optB86b-vdW predicts that a neutral Al monovacancy (V_Al) (next to 8 Al and 4 Cu) in tetragonal CuAl₃ [P4/mmm] (periodic cell with 32 atoms) (remark: doubtful) has a D(E) averaged from about 0.4 eV below to about 0.4 eV above E_F of 0.374 states/eV per atom.

GGA-PBE predicts that a neutral Co antisite on the B site (Co_B) in hexagonal YCo₃B₂ [P6/mmm] (periodic cell with 36 atoms) has a D(E) averaged from about 0.4 eV below to about 0.4 eV above E_F of 0.697 states/eV per atom, a spin polarization near the Fermi level of -13.74 %, a total spin magnetic moment of the cell of 2.644 μ_B and a largest atomic spin magnetic moment of 1.457 μ_B.

GGA-PBEsol predicts that a neutral Ge monovacancy (V_Ge) (site 4 of 5) in rhombohedral Sn₃Ge₅ [R3m] (periodic cell with 32 atoms) has a D(E) averaged from about 0.4 eV below to about 0.4 eV above E_F of 0.234 states/eV per atom.

GGA-PBEsol predicts that trigonal Hf₂NbZr₃C₃N₃ [P31m] has a D(E) averaged from about 0.4 eV below to about 0.4 eV above E_F of 0.314 states/eV per atom.

optB88-vdW gives Ge substituting for Si (next to 2 Si and 4 Ti) in ZrTi3Si8 [Amm2] (12.5% Ge) a D(E) averaged from about 0.4 eV below to about 0.4 eV above E_F of 0.302 states/eV per atom.

GGA-PBE gives tetragonal KNaPbP₂ [P-4m2] a D(E) averaged from about 0.4 eV below to about 0.4 eV above E_F of 0.429 states/eV per atom.

PW91 predicts that CuAl7 [P2/m] has a D(E) averaged from about 0.4 eV below to about 0.4 eV above E_F of 0.384 states/eV per atom.

DFT-LDA predicts that Pt3TeSSe4 [Cm] has a D(E) averaged from about 0.4 eV below to about 0.4 eV above E_F of 0.246 states/eV per atom.